Simulation summary

Crystal & Symmetry & Case & Functional & Remark & Result \\
\hline
Zr$_{5}$CuSb$_{3}$ & #193 & r2SCAN-optimized geometry & DFT-r2SCAN & - & G/A (ballistic) across (0001) 0.469 ×10¹⁵ S/m²; G/A (ballistic) across (10-10) 0.210 ×10¹⁵ S/m²; G/A (ballistic) across (11-20) 0.214 ×10¹⁵ S/m²; G/A (ballistic) across (10-11) 0.400 ×10¹⁵ S/m² \\
F-atom loss on electron ionization of gaseous SiF$_{2}$(NH$_{2}$) (products: SiF(NH$_{2}$)⁺ + F + 2 e⁻) & - & - & PBE0-D3(BJ)//ωB97X-D3(BJ) & not checked against measurements & 0 K thermochemical limit for the reaction 13.72 eV \\
Cl-covered Si$_{0.75}$Ge$_{0.25}$(001)-2×1, coherently strained to Si (−1.0% in-plane strain) & - & reaction SiCl2(g) + Cl* → SiCl3* (insertion in a surface bond) at a surface Si atom, slab model with a 2.36 nm² lateral cell & r2SCAN+rVV10 & not checked against measurements; one random arrangement of the alloy & adsorption energy before reaction (negative if bound) -0.27 eV; ΔE$_{rxn}$ from the separated reactants to the product -1.71 eV \\
C in place of one Al atom 5.3 Å below the Al-terminated Al3Ta(110) surface & - & C relaxes off the site & rev-vdW-DF2 & this method missed its lab check on pure metals & substitution energy of C for Al (C referenced to gas-phase CH$_{4}$ minus 2 H$_{2}$, Al to solid Al) 3.75 eV \\
niobium solute at the Σ5 (210)[001] coincidence-site-lattice symmetric tilt boundary in bcc molybdenum & - & solute coverage of one atom per 0.89 nm² & RPBE & only its sign in r2SCAN was checked against measurements & free-surface minus interface segregation energy per solute atom (Rice-Wang, negative = embrittling), with the most stable site on either fracture surface 0.01 eV \\
amorphous InGaZnO4 & - & Ga atom (bonded to 4 O; 3.32 Å from the defect) at an O vacancy holding two H (charge 0; as two H on metals; the missing O was bonded to 2 In and 1 Zn; nearest metals In at 2.0 Å, In at 2.4 Å, Zn at 3.2 Å, Ga at 3.3 Å and Ga at 3.6 Å) & DFT-r2SCAN & such values missed their lab check; a learned potential made the glass; the sign means little, as η is near 1 & C_Q(⁷¹Ga) -12.3 MHz; quadrupole asymmetry parameter η 0.97 \\
gaseous TaCl5(AsH3) & - & name: (arsine)pentachlorotantalum & r2SCAN-D4//ωB97X-D3(BJ) & not checked against measurements & vertical ionization energy 9.86 eV; EA (vertical) 1.91 eV; adiabatic electron affinity EA_ad 2.24 eV; anion VDE 2.52 eV \\
initially clean m-HfO$_{2}$(-111) after O → 2 Cl exchange at 0.8 O sites per nm² & - & reaction O(surface) + 2 HCl(g) → 2 Cl(surface) + H2O(g), periodic surface cell, 1.31 nm² in area & RPBE//r2SCAN+rVV10 & not checked against measurements & mean differential reaction energy over the range from zero to this coverage -1.34 eV \\